bare w-ZnO(101̄0), surface Zn atom (bonded to 3 O; 0.3 Å below the surface's top heavy atom; one of 8 alike) by HSE06 ΔSCF on r²SCAN+rVV10 geometries -> Zn 2p3/2 binding energy shift relative to the substrate peak 0.88 eV
bare amorphous InGaZnO4, surface Zn atom (bonded to 3 O, and to Cl of the adsorbate; 1.6 Å below the adsorbate-free surface's top heavy atom) beside intact adsorbed ZnCl2, coverage 0.86 per nm² by HSE06 ΔSCF on r²SCAN+rVV10 geometries (remark: its lab check passed, but had no case like this; one small patch, and a learned potential made the glass) -> Zn 2p3/2 binding energy shift relative to the substrate peak 0.66 eV
bare C54-TiSi2(001), Zn atom (bonded to 2 C, and to 2 Si and 2 Ti of the surface) of intact adsorbed ZnEt2, coverage 0.64 per nm² by r²SCAN ΔSCF on r²SCAN+rVV10 geometries (remark: not checked against measurements; the thin slab distorts; the surface is metastable, as it has a lower form) -> core-level Zn 2p3/2 binding-energy shift (relative to Zn bonded to 2 C in gaseous ZnEt2, after adding the adsorbate-free surface's work function) -3.18 eV, initial-state part of the Zn 2p3/2 shift (relative to Zn bonded to 2 C in gaseous ZnEt2, after adding the adsorbate-free surface's work function) 0.36 eV, final-state (screening) part of the Zn 2p3/2 shift (relative to Zn bonded to 2 C in gaseous ZnEt2, after adding the adsorbate-free surface's work function) -3.54 eV
gaseous bis(acetylacetonato)zinc (Zn(acac)2), Zn atom (bonded to 4 O), isolated molecular species by HSE06 ΔSCF on r²SCAN+rVV10 geometries (remark: its lab check passed, but lacked some of these elements) -> core-level Zn 2p3/2 binding-energy shift (relative to Zn bonded to 2 C in gaseous ZnMe2) -1.54 eV